DFT results

Compound  System  Method  Remark  Result
polar orthorhombic (Pca21) HfO2 with La on 6.25% of the cation sites and compensating vacancies on 1.56% of the O sites  uniform switching through the tetragonal structure, (111) film, ε_biax = +2%, one quasirandom Hf30La2O63 cell  r2SCAN+rVV10  not checked against measurements; the tetragonal structure is distorted  ferroelectric switching barrier 57.6 meV per formula unit; ΔE between final and initial polarization states, E_final − E_initial, with dopants kept on their original sites 39.5 meV per formula unit; ½ΔP on switching, c-axis component 42.5 μC/cm2; spontaneous polarization along the film normal 24.1 μC/cm2
polar orthorhombic (Pca21) HfO2 with Ti on 6.25% of the cation sites  (001) film at 0% biaxial strain, one quasi-random Hf30Ti2O64 cell, uniform polarization reversal with the polar and spacer layers swapping roles  DFT (PBEsol)  not checked against measurements  ferroelectric switching barrier 40.3 meV per formula unit; ΔE between final and initial polarization states, E_final − E_initial, with dopants kept on their original sites 0.0 meV per formula unit; ½ΔP on switching, c-axis component 54.4 μC/cm2
polar orthorhombic (Pca21) Hf0.5Zr0.5O2 with Ca on 6.25% of the cation sites and compensating vacancies on 3.12% of the O sites  (111) film at 0% biaxial strain, one quasi-random Hf15Zr15Ca2O62 cell, uniform polarization reversal through the tetragonal structure  HSE06 on r2SCAN+rVV10 geometries  not checked against measurements; the tetragonal structure is distorted  ferroelectric switching barrier 46.3 meV per formula unit
polar orthorhombic (Pca21) Hf0.5Zr0.5O2 with Be on 3.12% of the cation sites and compensating vacancies on 1.56% of the O sites  (111) film biaxially strained by +2%, one Zr16Hf15BeO63 SQS, P reversal in 32 f.u., lowest path found, path unconstrained  DFT (r2SCAN)  not checked against measurements; the saddle is unconfirmed  ferroelectric switching barrier 19.7 meV per formula unit